DFT results

When Rb₂Mg(H₂P₂O₇)₂·2H₂O (P1̄, triclinic) is calculated with r²SCAN, the per-atom electron population of the occupied O(2p) states is 5.1 and the VBM-referenced center of mass of the occupied O 2p partial DOS is -2.74 eV. When Ba2Au2SnP (P-6m2) is calculated with r²SCAN, the per-atom electron population of the occupied Sn(5p) states is 3.6, the Sn 5p-band center vs. E_F (occupied states) is -1.76 eV, the per-atom electron population of the occupied P(3p) states is 4.4 and the P 3p-band center vs. E_F (occupied states) is -2.51 eV. When RbLi₂Ga₂(BO₃)₃ (P2/c, monoclinic) is calculated with r²SCAN, the per-atom electron population of the occupied B(2p) states is 1.0, the VBM-referenced center of mass of the occupied B 2p partial DOS is -4.31 eV, the per-atom electron population of the occupied O(2p) states is 5.0 and the VBM-referenced center of mass of the occupied O 2p partial DOS is -2.75 eV. We ran r²SCAN on Sc₄MnGe₈ (Pmm2, orthorhombic) and found that its per-atom electron population of the occupied Sc(3d) states is 1.9, its Sc 3d-band center vs. E_F (occupied states) is -2.06 eV, its per-atom electron population of the occupied Mn(3d) states is 5.8, its Mn 3d-band center vs. E_F (occupied states) is -2.77 eV, its per-atom electron population of the occupied Ge(4s) states is 1.4 and its Ge 4s-band center vs. E_F (occupied states) is -8.61 eV. We ran r²SCAN+rVV10 on C₁₂H₁₂EuNaO₁₂ (C222₁, orthorhombic) and found that its per-atom electron population of the occupied Eu(5d) states is 1.2, its VBM-referenced center of mass of the occupied Eu 5d partial DOS is -4.07 eV, its per-atom electron population of the occupied Eu(4f) states is 6.2, its VBM-referenced center of mass of the occupied Eu 4f partial DOS is -1.12 eV, its per-atom electron population of the occupied H(1s) states is 0.5 and its VBM-referenced center of mass of the occupied H 1s partial DOS is -5.83 eV. When Gd₂Ti₂O₇ pyrochlore is calculated with r²SCAN, the per-atom electron population of the occupied Gd(5d) states is 1.1, the VBM-referenced center of mass of the occupied Gd 5d partial DOS is -3.00 eV, the per-atom electron population of the occupied Gd(4f) states is 7.1, the VBM-referenced center of mass of the occupied Gd 4f partial DOS is -2.53 eV, the per-atom electron population of the occupied Ti(3d) states is 1.9 and the VBM-referenced center of mass of the occupied Ti 3d partial DOS is -3.18 eV. When La₂Pd₄InSn₃ (P4̄m2, tetragonal) is calculated with r²SCAN, the per-atom electron population of the occupied Sn(5p) states is 2.7 and the Sn 5p-band center vs. E_F (occupied states) is -2.74 eV. We ran r²SCAN on La8RuIn2 (C2/m) and found that its per-atom electron population of the occupied In(5s) states is 1.2, its In 5s-band center vs. E_F (occupied states) is -5.32 eV, its per-atom electron population of the occupied In(5p) states is 2.2 and its In 5p-band center vs. E_F (occupied states) is -1.32 eV. We ran r²SCAN+U on SrLaCrSnO6 (Pc) and found that its per-atom electron population of the occupied Sn(5s) states is 0.6, its VBM-referenced center of mass of the occupied Sn 5s partial DOS is -7.39 eV, its per-atom electron population of the occupied Sn(5p) states is 0.9, its VBM-referenced center of mass of the occupied Sn 5p partial DOS is -4.79 eV, its per-atom electron population of the occupied O(2p) states is 5.0 and its VBM-referenced center of mass of the occupied O 2p partial DOS is -2.86 eV. We ran r²SCAN on CeCuTeS (P2₁/c, monoclinic) and found that its per-atom electron population of the occupied Ce(5d) states is 1.9, its per-atom electron population of the occupied Ce(4f) states is 1.2, its VBM-referenced center of mass of the occupied Ce 4f partial DOS is -0.43 eV, its per-atom electron population of the occupied Cu(3d) states is 9.8, its VBM-referenced center of mass of the occupied Cu 3d partial DOS is -2.69 eV and its per-atom electron population of the occupied Te(5s) states is 1.7. When In2Ga4O9 (P-3c1) is calculated with r²SCAN, the per-atom electron population of the occupied Ga(4p) states is 0.7, the VBM-referenced center of mass of the occupied Ga 4p partial DOS is -3.25 eV, the per-atom electron population of the occupied O(2p) states is 4.9 and the VBM-referenced center of mass of the occupied O 2p partial DOS is -2.07 eV. When La₂Ir₃ZnSn₄ (P4̄m2, tetragonal) is calculated with r²SCAN, the per-atom electron population of the occupied Zn(3d) states is 9.9, the Zn 3d-band center vs. E_F (occupied states) is -7.68 eV, the per-atom electron population of the occupied Sn(5s) states is 1.4, the Sn 5s-band center vs. E_F (occupied states) is -7.95 eV, the per-atom electron population of the occupied Sn(5p) states is 2.8 and the Sn 5p-band center vs. E_F (occupied states) is -3.25 eV. When Sr₂Ca₂SbAsO (I4mm, tetragonal) is calculated with r²SCAN+rVV10, the per-atom electron population of the occupied Sb(5s) states is 1.7, the VBM-referenced center of mass of the occupied Sb 5s partial DOS is -8.18 eV, the per-atom electron population of the occupied Sb(5p) states is 5.0, the VBM-referenced center of mass of the occupied Sb 5p partial DOS is -1.24 eV, the per-atom electron population of the occupied As(4s) states is 1.8 and the VBM-referenced center of mass of the occupied As 4s partial DOS is -9.34 eV. We ran r²SCAN on Pd3CuTe (P21/m) and found that its per-atom electron population of the occupied Pd(4d) states is 9.4, its Pd 4d-band center vs. E_F (occupied states) is -2.86 eV, its per-atom electron population of the occupied Cu(3d) states is 9.8, its Cu 3d-band center vs. E_F (occupied states) is -2.42 eV, its per-atom electron population of the occupied Te(5s) states is 1.8 and its Te 5s-band center vs. E_F (occupied states) is -12.48 eV. When Ni₂Cu₃In (P6/mmm, hexagonal) is calculated with r²SCAN, the per-atom electron population of the occupied Ni(3d) states is 8.9, the Ni 3d-band center vs. E_F (occupied states) is -1.60 eV, the per-atom electron population of the occupied Cu(3d) states is 9.8, the Cu 3d-band center vs. E_F (occupied states) is -2.99 eV, the per-atom electron population of the occupied In(5s) states is 1.3 and the In 5s-band center vs. E_F (occupied states) is -5.93 eV. When Hf₅Mn₄Rh (P4/mmm, tetragonal) is calculated with r²SCAN, the per-atom electron population of the occupied Hf(5d) states is 3.1, the Hf 5d-band center vs. E_F (occupied states) is -2.26 eV, the per-atom electron population of the occupied Mn(3d) states is 5.9, the Mn 3d-band center vs. E_F (occupied states) is -1.78 eV, the per-atom electron population of the occupied Rh(4d) states is 8.3 and the Rh 4d-band center vs. E_F (occupied states) is -3.33 eV. We ran r²SCAN+rVV10 on C22H20N2O8 (P-1) and found that its per-atom electron population of the occupied N(2p) states is 3.8 and its VBM-referenced center of mass of the occupied N 2p partial DOS is -8.21 eV. When NbZnGa₂ (P4/mmm, tetragonal) is calculated with r²SCAN, the per-atom electron population of the occupied Ga(4p) states is 2.3 and the Ga 4p-band center vs. E_F (occupied states) is -4.67 eV. We ran r²SCAN+rVV10 on SrPb₂SnBr₈ (P2/m, monoclinic) and found that its per-atom electron population of the occupied Pb(6s) states is 2.0, its VBM-referenced center of mass of the occupied Pb 6s partial DOS is -7.09 eV, its per-atom electron population of the occupied Pb(6p) states is 1.3, its per-atom electron population of the occupied Sn(5s) states is 1.9, its VBM-referenced center of mass of the occupied Sn 5s partial DOS is -5.04 eV and its per-atom electron population of the occupied Sn(5p) states is 1.4. When Ca₂CeVO₆ (P2₁/c, monoclinic) is calculated with r²SCAN+U, the per-atom electron population of the occupied Ce(5d) states is 1.5, the VBM-referenced center of mass of the occupied Ce 5d partial DOS is -3.90 eV, the per-atom electron population of the occupied Ce(4f) states is 0.9, the VBM-referenced center of mass of the occupied Ce 4f partial DOS is -2.33 eV, the per-atom electron population of the occupied V(3d) states is 2.9 and the VBM-referenced center of mass of the occupied V 3d partial DOS is -3.37 eV. When LaAgSn₂ (Cmcm, orthorhombic) is calculated with r²SCAN, the per-atom electron population of the occupied La(5d) states is 2.1, the La 5d-band center vs. E_F (occupied states) is -2.16 eV, the per-atom electron population of the occupied La(4f) states is 0.1, the La 4f-band center vs. E_F (occupied states) is -1.49 eV, the per-atom electron population of the occupied Ag(4d) states is 9.7 and the Ag 4d-band center vs. E_F (occupied states) is -5.66 eV. When Zr₂Zn₁₆In (R3m, rhombohedral) is calculated with r²SCAN, the per-atom electron population of the occupied Zr(4d) states is 3.8, the Zr 4d-band center vs. E_F (occupied states) is -2.11 eV, the per-atom electron population of the occupied Zn(3d) states is 10, the Zn 3d-band center vs. E_F (occupied states) is -8.16 eV, the per-atom electron population of the occupied In(5s) states is 1.5 and the In 5s-band center vs. E_F (occupied states) is -6.70 eV. We ran r²SCAN on SrPdZn₂ (R3m, rhombohedral) and found that its per-atom electron population of the occupied Pd(4d) states is 9.7, its Pd 4d-band center vs. E_F (occupied states) is -3.19 eV, its per-atom electron population of the occupied Zn(3d) states is 10 and its Zn 3d-band center vs. E_F (occupied states) is -7.48 eV. When Gd₂RhAu (Amm2, orthorhombic) is calculated with r²SCAN, the per-atom electron population of the occupied Au(5d) states is 9.5 and the Au 5d-band center vs. E_F (occupied states) is -5.42 eV. When AgAuH2F8 (C2/m) is calculated with r²SCAN+rVV10, the per-atom electron population of the occupied F(2p) states is 5.5 and the VBM-referenced center of mass of the occupied F 2p partial DOS is -3.91 eV. We ran r²SCAN on ScInSn2 (P4/mmm) and found that its per-atom electron population of the occupied Sn(5s) states is 1.5, its Sn 5s-band center vs. E_F (occupied states) is -7.03 eV, its per-atom electron population of the occupied Sn(5p) states is 2.7 and its Sn 5p-band center vs. E_F (occupied states) is -2.81 eV. When C₈H₁₂S₂ (Cmce, orthorhombic) is calculated with r²SCAN+rVV10, the per-atom electron population of the occupied C(2p) states is 3.2, the per-atom electron population of the occupied H(1s) states is 0.7, the VBM-referenced center of mass of the occupied H 1s partial DOS is -5.94 eV, the per-atom electron population of the occupied S(3p) states is 4.2 and the VBM-referenced center of mass of the occupied S 3p partial DOS is -2.71 eV. When GdOs₂B₂ (Fddd, orthorhombic) is calculated with r²SCAN, the per-atom electron population of the occupied B(2p) states is 2.5 and the B 2p-band center vs. E_F (occupied states) is -3.76 eV. When Ni₃Sb₅Te (P2/m, monoclinic) is calculated with r²SCAN, the per-atom electron population of the occupied Ni(3d) states is 8.9, the Ni 3d-band center vs. E_F (occupied states) is -2.51 eV, the per-atom electron population of the occupied Sb(5s) states is 1.8, the Sb 5s-band center vs. E_F (occupied states) is -9.49 eV, the per-atom electron population of the occupied Sb(5p) states is 3.3 and the Sb 5p-band center vs. E_F (occupied states) is -3.43 eV. When SrCa₂Ge₆ (P6/mmm, hexagonal) is calculated with r²SCAN, the per-atom electron population of the occupied Ge(4s) states is 1.5, the Ge 4s-band center vs. E_F (occupied states) is -8.50 eV, the per-atom electron population of the occupied Ge(4p) states is 3.1 and the Ge 4p-band center vs. E_F (occupied states) is -3.13 eV. We ran r²SCAN on VMnRu₂ (Fm3̄m, cubic) and found that its per-atom electron population of the occupied V(3d) states is 3.8, its V 3d-band center vs. E_F (occupied states) is -2.48 eV, its per-atom electron population of the occupied Mn(3d) states is 5.5, its Mn 3d-band center vs. E_F (occupied states) is -2.85 eV, its per-atom electron population of the occupied Ru(4d) states is 7.4 and its Ru 4d-band center vs. E_F (occupied states) is -2.91 eV. When C₂₀H₁₃N₃S (P1̄, triclinic) is calculated with r²SCAN+rVV10, the per-atom electron population of the occupied S(3p) states is 3.8 and the VBM-referenced center of mass of the occupied S 3p partial DOS is -3.85 eV.